According to r2SCAN+rVV10, monoclinic Hf₀.₅Zr₀.₅O₂ of space group P21/c doped with Ta at a 12.5% cation-site fraction and N at a 6.25% anion-site fraction (zero stress, one Hf₁₄Zr₁₄Ta₄O₆₀N₄ special quasirandom structure (SQS)) has a mean q_B(Ta) of 2.93 e, a mean q_B(Hf) of 2.71 e, a mean q_B(Zr) of 2.67 e, a mean q_B(O) of -1.34 e and a mean q_B(N) of -1.65 e.